Crystal  Symmetry  Method  Result
Rb$_{2}$GeAs$_{2}$Se$_{6}$  P$\bar{3}$  r2SCAN+rVV10  distance to the convex hull 43 meV/atom; energy of cohesion 3.14 eV/atom; density ρ 4.57 g/cm3
BaMnIrO$_{6}$  P312  r2SCAN+U  valence-band separation E$_{v1}$ − E$_{v2}$ within the VBM spin channel 0.39 eV
BaI3  P-1  r2SCAN+rVV10  barium electric field gradient (V$_{zz}$) 2.78 ×10²¹ V/m²; η of the EFG at Ba 0.41; unsigned quadrupole coupling constant (QCC) of Ba 15.9 MHz; frequency of the uppermost Ba NQR line 8.15 MHz
CdSbO$_{2}$Cl  P2$_{1}$/m  DFT-r2SCAN  computed VBM–CBM gap 2.88 eV